Simulation summary

formula	system	functional	remark	core-level C 1s binding-energy shift (relative to C bonded to 3 H and C in gaseous Ru(EtCp)2) [eV]	initial-state part of the C 1s shift (relative to C bonded to 3 H and C in gaseous Ru(EtCp)2) [eV]	final-state (screening) part of the C 1s shift (relative to C bonded to 3 H and C in gaseous Ru(EtCp)2) [eV]
fluorinated m-HfO2(001) with 7.6 bridging F/nm²	C atom (bonded to 3 H and C; one of 2 alike) of intact adsorbed Ru(EtCp)2, coverage 0.95 per nm²	r2SCAN ΔSCF on r2SCAN+rVV10 geometries	not checked against measurements; one of several forms of this termination; the surface is metastable, as it has a lower form	-0.37	0.53	-0.90